compound; theory; remark; thermodynamic threshold (T = 0 K) [eV]
the gas-phase ion-pair formation e⁻ + SiF3(SMe) → SiF2(SMe)⁺ + F⁻ + e⁻; CCSD(T)//ωB97X-D3(BJ); not checked against measurements; 11.09